Simulation summary

1. H-terminated Ge(110) except at the reaction site, reaction Si3H8(g) → Si3H7* + H* (dissociative adsorption) at two bonded surface atoms (bare Ge and bare Ge), periodic surface cell, 1.36 nm²: rev-vdW-DF2//r2SCAN+rVV10 (remark: r2SCAN+rVV10 missed its lab check on barriers; a lower path may exist) activation barrier (from the adsorbed state) 0.94 eV, transition-state energy (relative to the separated reactants) 0.47 eV, reverse barrier 1.88 eV, overall barrier (largest rise from any state to a later one) 0.94 eV
2. B on Si's site with added H near the interface of SiO2 on Si(001), 7.8 Å into the Si from interface 1: HSE06 hybrid DFT (remark: one site in one model; one charge is only metastable; this method missed its lab check) transition level above valence band of Si (0/-1) 1.34 eV
3. CuAu-type In0.5Ga0.5As, Re_{Ga}, spin magnetic moments of 1 and 0 μB in charge states +1 and 0, respectively: HISS + one-dimensional multiphonon theory with HSE06 coupling (remark: other routes probably dominate; such values missed their lab check badly, and real capture can be far faster) direct multiphonon capture cross-section at 300 K (electron capture at charge +1) 3.1e-24 cm², direct multiphonon capture cross-section at 300 K (hole capture at charge 0) 2.5e-23 cm²
4. wurtzite AlN (space group P63mc), (Be_{Al} + Be_{Al}) complex, lowest-energy configuration for each charge state: r2SCAN meta-GGA (remark: not checked against measurements) lowest principal value of the elastic dipole (positive if it expands the crystal) (charge -1, Fermi level at the valence band top) -11.2 eV, middle principal value of the elastic dipole (positive if it expands the crystal) (charge -1, Fermi level at the valence band top) -6.1 eV, highest principal value of the elastic dipole (positive if it expands the crystal) (charge -1, Fermi level at the valence band top) -6.0 eV
5. the gas-phase dissociation CrCp(CO)2(NO)⁺ → CrCp(CO)2⁺ + NO: ωB97M-V//ωB97X-D3(BJ) (remark: not checked against measurements; far from the other functionals; the double hybrid and the other functionals disagree; spin-contaminated) dissociation energy at 0 K 1.35 eV
6. gas-phase insertion reaction of SiF2 with CuI giving Cu(SiF2I): transition-state theory with Eckart tunneling on ωB97M-V//ωB97X-D3(BJ) (remark: this method missed its lab check on rates; in ωB97M-V at 300 °C it's limited by collisions, so only an upper bound; part of the path wasn't followed, so the barrier may be higher; overstated, as the saddle lies below the reactants; may be far slower at low pressure) log10 of the reaction probability per collision (100 °C, high-pressure limit) 0.0, log10 of the reaction probability per collision (200 °C, high-pressure limit) 0.0, log10 of the reaction probability per collision (300 °C, high-pressure limit) 0.0, log10 of the reaction probability per collision (400 °C, high-pressure limit) 0.0
7. AlH(acac)/Al-terminated NiAl(100), acac: acetylacetonate: r2SCAN+rVV10//rev-vdW-DF2 (remark: the same calculation in rev-vdW-DF2 missed its lab check) formation energy (against Al(s), CH4(g), H2O(g) and H2(g)) 1.53 eV
8. m-HfO2, (Ca_{Hf} + Sn_{Hf}) complex, charge -1, spin 1/2, about C1 symmetry, nucleus: Hf with 7 O at 2.04 to 2.21 Å, 3.14 Å from the atom with the most spin: HSE06 hybrid DFT (remark: this charge is never the stable one) net spin on the atom (in its Voronoi cell) -0.005 electrons, net d spin on the atom (in its PAW sphere) -0.004 electrons
9. splitting of SiH3OC(CH3)(CHC(CH3)(O))* on Ru(10-11) into co-product adsorbates acetylacetonate (acac*) and SiH3*, acac: acetylacetonate: r2SCAN+rVV10//rev-vdW-DF2 (remark: the same calculation in rev-vdW-DF2 missed its lab check; the path may rise further; it probably has a faster way to split; only an estimate, as no saddle converged) energy of the transition state relative to the gas-phase reactant -1.30 eV
10. amorphous Ga2O3, O atom (bonded to 3 Ga at 1.86 to 1.97 Å), defect-free, quenched sample 7: r2SCAN with semicore states (remark: such values missed their lab check; a learned potential made the glass) quadrupole coupling C_Q of ¹⁷O 6.45 MHz
11. hydroxylated α-Al2O3(0001), with 15.3 bridging OH per nm², reaction O-H* + SiHMe(OEt)2 → O-SiHMe(OEt)* + EtOH (first ligand exchange), slab area 1.37 nm² per cell: transition-state theory on HSE06-D3(BJ)//r2SCAN+rVV10 (remark: r2SCAN+rVV10 missed its lab check on barriers; a higher saddle may lie on the way) log10 of the rate constant of crossing the barrier in s⁻¹ (from the adsorbed state, 100 °C) -0.7, log10 of the rate constant of crossing the barrier in s⁻¹ (from the adsorbed state, 200 °C) 2.0, log10 of the rate constant of crossing the barrier in s⁻¹ (from the adsorbed state, 300 °C) 3.7, log10 of the rate constant of crossing the barrier in s⁻¹ (from the adsorbed state, 400 °C) 4.9
12. HCOOH adsorbed on the clean β-Si3N4(0001) surface, coverage 0.67 per nm², reacted: split into OH (on Si) and CHO (on N and Si), 1 C-O bond opened: r2SCAN+rVV10 (remark: not checked against measurements; the surface is metastable, as it has a lower form; other products may be lower) reactive adsorption energy from the gas (negative if exothermic) -6.02 eV
13. additional sodium atom in the amorphous Ti47N33O20 matrix, inserted into the largest voids, then relaxed, average over sites: RPBE on r2SCAN geometries (remark: the same calculation in r2SCAN missed its lab check; a learned potential made the glass; other atoms move most in some hops; single hops understate the barrier to diffusion) barrier of the easiest single hop 0.96 eV, solution energy at the easiest hop's saddle (against bulk Na) 1.78 eV
14. the reaction Co(acac)3* → Co(acac)2* + acac* on Si-terminated CoSi2(111) precovered with 16.1 Si per nm², 1.49 nm² cell, acac: acetylacetonate: rev-vdW-DF2 (remark: this method missed its lab check on clean surfaces' barriers; the barrier may be far too high, as the path may not begin at the reactant's lowest pose; DFT didn't follow the whole path; it binds differently on the clean surface; the clean surface's value is doubtful) energy of the transition state less that on the clean surface, both relative to the gas 0.27 eV
15. gas-phase ligand exchange TiHCpCl2 + AlH3 → TiH2CpCl + AlH2Cl: collision-limit rate theory on PBE0-D3(BJ)//ωB97X-D3(BJ) (remark: not checked against measurements; no saddle was found, and the real rate may be far lower; the pair may be trapped as a complex) log10 of an upper bound on the rate constant in cm³ molecule⁻¹ s⁻¹ (100 °C, high-pressure limit) -12.8, log10 of an upper bound on the rate constant in cm³ molecule⁻¹ s⁻¹ (200 °C, high-pressure limit) -11.8, log10 of an upper bound on the rate constant in cm³ molecule⁻¹ s⁻¹ (300 °C, high-pressure limit) -11.2, log10 of an upper bound on the rate constant in cm³ molecule⁻¹ s⁻¹ (400 °C, high-pressure limit) -10.7
16. In-Ga-Zn oxide (amorphous, 4:1:1 metal atomic ratio), In atom (bonded to 6 O; to 4 O without the defect; 3.11 Å from the defect) at interstitial H (charge -1; as a hydroxyl; nearest metals In at 2.6 Å, In at 2.6 Å, In at 2.7 Å, Ga at 3.1 Å and In at 3.1 Å): LAK on r2SCAN geometries (remark: such values missed their lab check, which had only other elements; a learned potential made the glass; metals trap two of the electrons, and in HSE06 such forms are almost never as stable as charge +1; includes a lasting rearrangement of the glass) quadrupole coupling C_Q of ¹¹⁵In -258 MHz
17. the gas-phase ligand exchange PtH(MeCp)(CH3)2 + AlH3 → PtH2(MeCp)(CH3) + AlH2(CH3): ωB97X-D3(BJ) reaction entropy at 298 K and 1 bar 21.1 J/(mol K), zero-point contribution to the reaction enthalpy 1.9 kJ/mol
18. amorphous GeS2, reaction Ge-S + HCl → Ge-Cl + H-S of one molecule with one Ge-S bond, at one 2.35 Å bond picked for a low transition state, with the attacked Ge bonded to 2 S, and the leaving S to 2 Ge at an angle of 83° to the bond: PBE0-D3(BJ) on r2SCAN+rVV10 geometries (remark: barely checked against measurements; a learned potential made the glass; probably about 0.2 eV too low, to judge by coupled cluster on molecules; next to no barrier is left with zero-point energy; the attacked bond doesn't fully break) activation barrier (from the molecule's lowest state beside the bond) 0.11 eV
19. a single Y adatom on Pd(100): transition-state theory on RPBE with PBEsol's prefactor (remark: the same calculation in r2SCAN+rVV10 missed its lab check on barriers; the program warned about an electronic state; the slab's magnetism may be an artefact) rate per path of hopping in the easiest direction (25 °C) 15 s⁻¹, rate per path of hopping in the easiest direction (100 °C) 2700 s⁻¹, rate per path of hopping in the easiest direction (250 °C) 960000 s⁻¹, rate per path of hopping in the easiest direction (400 °C) 2.5e+07 s⁻¹
20. non-crystalline Ga-Zn oxide of metal composition Ga:Zn = 1:1, Ga atom (bonded to 4 O; 3.00 Å from the defect) at interstitial H (charge -1; as a hydroxyl; nearest metals Ga at 2.4 Å, Zn at 2.5 Å, Zn at 2.5 Å, Ga at 2.8 Å and Ga at 3.0 Å): r2SCAN meta-GGA (remark: not checked against measurements; a learned potential made the glass; metals trap two of the electrons; without the cell's charged background, about 0.2 eV higher per unit of positive charge; with the core hole its sign may differ) initial-state Ga 1s binding-energy shift (relative to its element's mean in the defect-free film) 0.57 eV, initial-state Ga 1s binding-energy shift (relative to the same atom without the defect) 0.15 eV
21. reactant complex of the gas-phase ligand exchange TaH3Cp2 + AlCl3 → TaH2Cp2Cl + AlHCl2, calculated as a singlet: r2SCAN-D4//ωB97X-D3(BJ) (remark: not checked against measurements) enthalpy at 298 K relative to the separated reactants -125.7 kJ/mol
22. the reaction HfF4* + H* → HfF3* + HF* on Si-terminated HfSi(210) (axes b < c < a): harmonic transition-state theory on optB88-vdW//rev-vdW-DF2 (remark: the same calculation in rev-vdW-DF2 missed its lab check on barriers) log10 of the forward rate constant in s⁻¹ (200 °C, per site at unit coverages) -10.0, log10 of the forward rate constant in s⁻¹ (300 °C, per site at unit coverages) -5.7, log10 of the forward rate constant in s⁻¹ (400 °C, per site at unit coverages) -2.6, log10 of the backward rate constant in s⁻¹ (300 °C, per site at unit coverages) 10.0
23. HfO2/SiO2 gate stack on Si0.75Ge0.25(001) biaxially strained to Si, Si atom (bonded to 1 H at 1.48 Å, 2 Si at 2.34 to 2.36 Å and 1 Ge at 2.39 Å; bonded to the added H; 1.5 Å into the Si0.75Ge0.25 from the Si0.75Ge0.25/SiO2 interface at the channel's upper face) at a Si vacancy with added 3 H (charge 0; spin moment 1 μB; 2.9 Å into the Si0.75Ge0.25 from the Si0.75Ge0.25/SiO2 interface at the channel's upper face) in a stack: HSE06 ΔSCF (remark: atoms' shifts narrowly missed their lab check; one small model of the interface; the alloy is an ordered stand-in; the mean of any spin-split line; the frozen core made Si's shifts 12% too large in test molecules) core-level Si 2p binding-energy shift (relative to the mean line inside the Si0.75Ge0.25 without the defect) -0.13 eV
24. hafnon (HfSiO4), F_{O}, spin magnetic moments of 0 and 1 μB in charge states +1 and 0, respectively: r2SCAN meta-GGA (remark: one charge is never the lowest (negative U); such energies were too low in their lab check) vertical photoionization energy (electron release from charge 0) 3.83 eV, vertical emission energy if radiative (hole capture at charge 0) 2.16 eV